DFT results

formula  symmetry  case  functional  remark  result
gas-phase reaction of Rh(hfac)(CO) with HCl to give RhH(hfac)Cl(CO)  -  hfac: hexafluoroacetylacetonate  ωB97X-D3(BJ)  -  r(Cl···H) in the product (cleaved bond) 2.73 Å; Mayer bond order between the formerly bonded Cl and H atoms in the product 0.02; r_Rh–Cl (new bond, product geometry) 2.26 Å; Mayer bond order (MBO) of the newly formed Rh–Cl bond in the product 1.00; r_Rh–H (new bond, product geometry) 1.49 Å; Mayer bond order (MBO) of the newly formed Rh–H bond in the product 0.97
niobium metal  Im-3m  Ta_Nb-O_i pair, 108-site supercell, 2.04 Å apart, sharing 4 host neighbours, O beside 5 Nb  PBEsol on rescaled r²SCAN geometries  not checked against measurements  binding energy (positive for attraction) -0.036 eV
F⁻-induced Si–Si bond scission in the silicon model cluster SiF3–SiH2SiH3 in water  -  3 further explicit waters, etchant at 1 mol/L, associative path  LC-ωPBE-D3(BJ)/SMD//B3LYP-D4  this method missed its lab check  Gibbs free energy at 25 °C of adduct intermediate Int1 referenced to the infinitely separated reactants -21.6 kJ/mol; G(TS2) − ΣG(isolated reactants) for the Si–O bond-forming step at 25 °C 4.8 kJ/mol; relative free energy at 25 °C of the adduct formed as the second intermediate, with the sum of the isolated reactants set to zero -4.5 kJ/mol; relative free energy of TS3 with respect to the isolated reactants (Si-Si bond scission, at 25 °C) 66.5 kJ/mol; ΔG(INT3) vs. separated reactants (bond broken, new group on the center, 25 °C) 41.9 kJ/mol; G_rel of the 4th TS (2 hydrogen transfers, 25 °C, zero at separated reactants) 40.4 kJ/mol
zirconium boride  P6/mmm  La diffusion via vacancies, on Zr's site, paired with a vacancy of Zr  r2SCAN  this method missed its lab check; may not be converged with the cell's size  activation energy of diffusion at a fixed vacancy concentration 5.78 eV
HfO2:(Sc,V) in the polar Pca2₁ phase, on 6.25% and 6.25% of cation sites respectively  -  stress-free, one quasi-random Hf28Sc2V2O64 cell  r²SCAN+rVV10  -  Q_Bader(Sc), mean 2.14 e; Q_Bader(Hf), mean 2.73 e; Q_Bader(V), mean 2.37 e; Q_Bader(O), mean -1.33 e
beta-Si3N4  P63/m  Al on Si's site next to a vacancy of N, on the N site with 3 Si neighbours at a mean 1.73 Å, net spin 1 μB at charge +1 and 0 μB at charge 0  DD-r²SCAN  one charge is never the lowest (negative U)  configuration-coordinate difference ΔQ between the q = +1 and q = 0 equilibrium geometries 3.00 amu^½ Å; maximum atomic displacement between charge states +1 and 0 0.32 Å
zirconium at the coincidence-lattice interface of iridium (111) with the tantalum-terminated (0001) face of WC-type TaN  -  most stable site, one solute atom per 1.02 nm², matched at 16:13 surface cells, rotated by 13.9°, TaN strained by 2.7% and 2.7%  r2SCAN  an idealized interface, with no sites tried inside the TaN  r_min(Zr–Ir) measured from the solute 2.73 Å; q_Bader of the Zr solute 1.80 e; on-site moment of the Zr solute by Hirshfeld population analysis 0.00 μB; site volume of the Zr solute from Voronoi tessellation 15.0 Å3
amorphous In-Ga-Zn oxide (In:Ga:Zn = 4:1:1)  -  O atom (neighbours In at 2.23 Å (which has 6 O), In at 2.23 Å (6 O), In at 2.23 Å (6 O)), defect-free, quenched sample 7, 1 eV broadening, energy scale calibrated to ZnO's measured peak  LAK with a full core hole on r²SCAN geometries  not checked against measurements; a learned potential made the glass  O K-edge σ_abs at peak 1 of 3 0.93 Mb; σ_peak (O K-edge, 2nd of 3 peaks) 0.82 Mb; O K-edge XANES peak cross-section (peak 3 of 3) 0.66 Mb
amorphous 5:1:3 indium-gallium-zinc oxide  -  O atom (bonded to 2 In, 1 Ga and 1 Zn; 3.73 Å from the defect) at interstitial H (charge -1; as a hydroxyl; nearest metals In at 2.5 Å, In at 2.6 Å, In at 2.6 Å, Ga at 2.7 Å and Zn at 3.0 Å)  r2SCAN  such values missed their lab check; a learned potential made the glass; it may ionize in a larger cell; metals trap two of the electrons, and in HSE06 such forms are almost never as stable as charge +1  electric quadrupole coupling constant C_Q of the O-17 nucleus 2.49 MHz; EFG asymmetry parameter η 0.53
Cd-substituted Si3Ge (P-4m2, 2.08% of Si atoms replaced, dopant density 7.5×10²⁰ cm⁻³)  -  ordered alloy, periodic array of neutral dopants, site beside 2 Si and 2 Ge, at the undoped r2SCAN lattice, site symmetry mm2, no spin-orbit coupling  LAK on r²SCAN geometries  not checked against measurements; another form is close in energy, and other methods may prefer it; its carriers are neither clearly free nor bound  change in CBM energy due to doping, with the host atom cores as reference 0.054 eV; band-unfolding weight of the CBM state 94 %; percentage contribution of cadmium to the conduction band minimum (CBM) 1.2 %; conduction band edge spin splitting (minority minus majority) 0.016 eV
rutile stannic oxide  -  Nb_{Sn}–Al_{Sn} center, charge +1, spin 1/2, about Cs symmetry, nucleus: Nb with 6 O at 1.89 to 2.08 Å, part of the defect, 4.69 Å from the atom with the most spin  HSE06  transition-metal guests' couplings missed their lab check  ⁹³Nb isotropic hyperfine coupling constant -0.32 MHz; axial part (A∥ − A_iso)/2 of the niobium-93 hyperfine tensor 0.17 MHz
ligand-exchange pathway from SiH2I2 + SiF4 to SiHFI2 + SiHF3 in the gas phase  -  -  transition-state theory with Eckart tunneling on ωB97M-V//ωB97X-D3(BJ)  not checked against measurements  log10 k_HPL at 100 °C (k in cm³/molecule/s) -38.7; log10 k_HPL at 200 °C (k in cm³/molecule/s) -33.6; log10 k_HPL at 300 °C (k in cm³/molecule/s) -30.2; log10 k_HPL at 400 °C (k in cm³/molecule/s) -27.9